Simulation summary

Q: What does GGA-PBEsol give for Cu2Al3 (space group P-3m1) (-1.6% biaxial strain in the (0001) plane)?
A: The electronic DOS in a window of about ±0.2 eV centered on the Fermi energy is 0.240 states/eV per atom, the strain-induced change in total energy is 6.526 meV per atom and the average in-plane stress (σxx + σyy)/2 (tensile > 0) is -4.593 GPa.

Q: What does GGA-PBEsol give for NbMoN2 (space group Pmm2)?
A: The electronic DOS in a window of about ±0.2 eV centered on the Fermi energy is 0.389 states/eV per atom.

Task: estimate the GGA-PBE result for ScSn3Si4 (space group Pm-3m, No. 221) ((001) in-plane biaxial strain of -0.75%).
Answer: electronic DOS in a window of about ±0.2 eV centered on the Fermi energy 0.606 states/eV per atom, strain-induced change in total energy 1.384 meV per atom and average in-plane stress (σxx + σyy)/2 (tensile > 0) -1.260 GPa

Q: What does GGA-PBEsol give for FePtNi2 (space group R-3m, No. 166) (+0.5% [0001] uniaxial strain)?
A: The electronic DOS in a window of about ±0.2 eV centered on the Fermi energy is 1.043 states/eV per atom, the ⟨vF⟩ is 3.275 10⁵ m/s, the electron spin polarization in an energy window around EF is -63.17 %, the maximum local spin moment is 2.665 Bohr magnetons, the strain-induced change in total energy is 0.264 meV per atom and the uniaxial stress (tension positive) is 1.531 GPa.